formula; case; theory; remark; A_iso(²⁹Si) [MHz]; axial spin-dipolar term b of the ²⁹Si A-tensor (A∥ = a_iso + 2b) [MHz]
4H-SiC; F_C-Sc_Si associate, 4H polytype, charge -1, spin 1/2, on the hexagonal site of Si and the quasi-cubic site of C, about Cs symmetry, nucleus: Si with 4 C at 1.88 to 1.90 Å, 5.18 Å from the atom with the most spin, mean of 2 alike; r2SCAN on HSE06 geometries; the isotropic part lacks core polarization; -30.9; -2.24